Calculated properties

trigonal Cd₃Mg₃S₅Se in P3m1 by PET-OMAD-S (machine-learned potential) -> energy of formation -0.98 eV per atom
Zr8C3N5 in C2/m, C2/m order with 46% unlike pairs by WC (remark: doubtful: it includes the strain energy of another functional's geometry) -> energy of formation -1.78 eV per atom
monoclinic Li₆S₂HCl in C2 by optB88-vdW (remark: doubtful: it includes the strain energy of another functional's geometry) -> energy of formation -1.30 eV per atom
B27 TiSi by r2SCAN (remark: doubtful: it includes the strain energy of another functional's geometry) -> energy of formation -0.79 eV per atom [experimental value: formation enthalpy -39.2 kcal/mol, or -0.85 eV/atom (orthorhombic)]
CoAl6 in I4/mmm by PBEsol -> energy of formation -0.18 eV per atom
tetragonal Sb₂Ga₃P₅ in I-4m2 by PET-OMat-S (machine-learned potential) -> energy of formation -0.04 eV per atom
cubic Zr₂SrBaO₆ in Fm-3m by r2SCAN -> energy of formation -3.62 eV per atom
hexagonal Mo₂NbCN₂ in P-6m2 by PBEsol -> energy of formation -0.77 eV per atom